compound; space group; system; method; remark; defect formation energy [eV]
chromic fluoride; No. 167; Cr_i^× defect, F-rich case, periodic cell with 32 atoms; DFT (PBEsol); -; 13.82
As1 Bi1 Ga2; No. 21; Va_Bi^× defect, 32-atom supercell, -1.5% in-plane biaxial strain, (110)-oriented in the ordered crystal's frame, pure-element reservoirs; PBE+D3; doubtful: it includes the strain energy of another functional's geometry; 1.26
ordered W0.6Mo0.4Si2; No. 12; Va_Mo^× defect, 30-atom supercell, referenced to the pure elements; SCAN; doubtful: it includes the strain energy of another functional's geometry; 3.87
hafnium(III) nitride; No. 194; Va_N^× defect, N-rich case, periodic cell with 36 atoms; SCAN; doubtful: it includes the strain energy of another functional's geometry; 3.89
Ge2 Sb1 Sc1 Te5; No. 156; Va_Ge^× defect (site 2 of 2), 36-atom supercell, referenced to the pure elements; DFT-LDA; doubtful: it includes the strain energy of another functional's geometry; 0.56
Al2 C1 Te1; No. 160; H_i^× defect, 64-atom supercell, referenced to the pure elements; DFT (r2SCAN); doubtful: it includes the strain energy of another functional's geometry; -0.12
ordered MoSe1.25S0.75; No. 1; Se_S^× defect (site 1 of 3), 24-atom supercell, referenced to the pure elements; SevenNet-l3i5+D3(BJ) (machine-learned potential); -; 0.48
Cd1 Te3 Zn2; No. 8; Va_Cd^× defect (site 2 of 2), 36-atom supercell, referenced to the pure elements; DFT (PBE); -; 2.20
Fe1 Ni6 Pt1; No. 123; Va_Fe^× defect, 32-atom supercell, referenced to the pure elements; DFT-LDA; doubtful: it includes the strain energy of another functional's geometry; 2.59
In1 N6 Sc5; No. 10; Va_Sc^× defect (site 2 of 3), 24-atom supercell, referenced to the pure elements; DFT (PBEsol); -; 9.75
Pd6Si2Ge; P3; neutral Si vacancy (site 1 of 2), 27-atom cell, from the pure elements; DFT (r2SCAN); doubtful: it includes the strain energy of another functional's geometry; 2.51
Li1 Na1 Nb1 O6 Ta1; No. 146; O_i^× defect, 40-atom supercell, referenced to the pure elements; SevenNet-l3i5+D3(BJ) (machine-learned potential); -; 1.48
Hf2S3Te; P3m1; neutral Te vacancy, 24-atom cell, from the pure elements; SevenNet-0 (machine-learned potential); doubtful: it includes the strain energy of another functional's geometry; 1.83
Al2 Ga1 N3; No. 36; N_Ga^× defect, 24-atom supercell, referenced to the pure elements; PBEsol+D3; doubtful: it includes the strain energy of another functional's geometry; 7.11
ScInAlN3; P3m1; neutral Al vacancy, 24-atom cell, from the pure elements; PET-OMat-S (machine-learned potential); -; 6.91
Hf2Ti5N7; P-1; neutral Hf vacancy, 28-atom cell, from the pure elements; PET-OMat-S (machine-learned potential); -; 3.25
ordered AlP0.8As0.2; No. 82; Va_As^× defect, 40-atom supercell, referenced to the pure elements; MACE-MPA-0+D3(BJ) (machine-learned potential); -; 3.37
cubic indium mononitride; -; Va_In^× defect, N-rich case, periodic cell with 32 atoms; DFT (PBEsol); doubtful; 6.46
Pd1 S1 Se1; No. 14; Pd_Se^× defect, 24-atom supercell, referenced to the pure elements; DFT-LDA; doubtful: it includes the strain energy of another functional's geometry; 1.47
Hf2 In1 Li1 Rh4; No. 166; Va_Rh^× defect (next to 4 Hf, 1 In, 3 Li and 6 Rh), 32-atom supercell, referenced to the pure elements; DFT (PBE); doubtful: it includes the strain energy of another functional's geometry; 2.34
Mo4SSe7; P3m1; neutral Se-on-Mo antisite (site 4 of 4), 36-atom cell, from the pure elements; r²SCAN+D3(BJ); -; 5.45
N3 Ta1 W2; No. 187; Va_N^× defect (next to 3 Ta and 3 W), 24-atom supercell, referenced to the pure elements; DFT (PBE); -; 1.36
Nb2 Si6 V1; No. 21; Va_Nb^× defect, 36-atom supercell, referenced to the pure elements; DFT-LDA; doubtful: it includes the strain energy of another functional's geometry; 3.97
HgZn2SeTe2; P3m1; neutral Te-on-Hg antisite, 24-atom cell, from the pure elements; DFT (PBEsol); -; 2.12
ordered Cd0.5Hg0.5Te; No. 160; Va_Hg^× defect, 28-atom supercell, referenced to the pure elements; DFT (PBEsol); -; 1.79
Ge1 O8 Si1 Sn2; No. 35; O_i^× defect, 24-atom supercell, referenced to the pure elements; TPSS; doubtful: it includes the strain energy of another functional's geometry; 2.69
C1 Hf2 N2 Zr1; No. 156; Va_Hf^× defect (next to 3 C and 3 N), 24-atom supercell, referenced to the pure elements; PET-OMat-S (machine-learned potential); -; 4.67
ordered Si0.5Ge0.5; No. 1; Ge_i^× defect, Si-rich case, periodic cell with 32 atoms; DFT (PBE); doubtful: it includes the strain energy of another functional's geometry; 3.78
nickel hexathiohypodiphosphate; No. 12; S_P^× defect, 30-atom supercell, referenced to the pure elements; PET-OMat-S+D3(BJ) (machine-learned potential); -; 1.75
C1 Ge2 Sn3; No. 156; Va_Sn^× defect (next to 1 C), 24-atom supercell, referenced to the pure elements; PET-OMAD-S (machine-learned potential); -; 1.97
ZnSnCTe; R3m; neutral Sn-on-Zn antisite, 28-atom cell, from the pure elements; DFT (PBE); doubtful: it includes the strain energy of another functional's geometry; 2.47
C2 Nb1 Zr1; No. 166; Nb_Zr^× defect, 28-atom supercell, referenced to the pure elements; DFT (PBEsol); -; 0.76